Computed values

4H-silicon carbide, Sc–Ti defect pair (Sc<sub>Si</sub>–Ti<sub>Si</sub>), 4H polytype, charge 0, spin 1/2, on the quasi-cubic site of Si and the quasi-cubic site of Si, about C1 symmetry, nucleus: Sc with 4 C at 2.08 to 2.17 Å, part of the defect, 2.17 Å from the atom with the most spin by hybrid DFT (HSE06) (remark: not checked against measurements) → ⁴⁵Sc quadrupolar coupling constant C<sub>Q</sub> -17.0 MHz, η 0.68
monoclinic HfO2 in P21/c, Sc on Hf's site next to Y on Hf's site, charge -1, spin 1/2, about C1 symmetry, nucleus: Sc with 7 O at 2.06 to 2.26 Å, part of the defect, 2.15 Å from the atom with the most spin by DD-PBE0 on HSE06 geometries (remark: not checked against measurements; this charge is never the stable one) → ⁴⁵Sc quadrupolar coupling constant C<sub>Q</sub> 7.81 MHz